Compound	Functional	Closest C(ads)–Hf(surf) contact [Å]	Maximum C–H bond distance in the adsorbate [Å]	Length of the longest C-C bond within the adsorbed species [Å]
CH3CCH2(ads) on HfN(100) with Hf/N termination	rev-vdW-DF2	2.37	1.11	1.51